Calculated properties

ZrS3 (zirconium trisulphide) [P21/m], freestanding sheet, 2 layers thick; r2SCAN+D3(BJ); cleaving energy 0.37 J m-2
BaEuTi2O5 [I4mm]; PBEsol; total magnetic moment per atom 0.75 μB/atom
LiC12 [P6/mmm], sheet, 2 layers; rev-vdW-DF2; N(E) within ~0.2 eV of EF 0.136 states/eV per atom
Cd3TeSe2 [C2]; BEEF-vdW (remark: doubtful: it includes the strain energy of another functional's geometry); E_f -0.42 eV per atom